r²SCAN+rVV10 run on InHgSI (P3m1) finished: ΔE(VB1–VB2) = 0.00 eV
r²SCAN+rVV10 run on BaGaAlSe4 (P4/nbm) finished: ΔE(VB1–VB2) = 0.00 eV